Task: estimate the HSEsol result for orthorhombic BaTlAsO4 (P212121, No. 19).
Answer: calculated band gap Eg 4.82 eV

Q: What does r2SCANh give for tetragonal magnesium selenide (P42/mnm, No. 136)?
A: The calculated band gap Eg is 3.84 eV.
Measurements on MgSe (zinc blende, F-43m) find a band gap of 4.05 eV (300 K).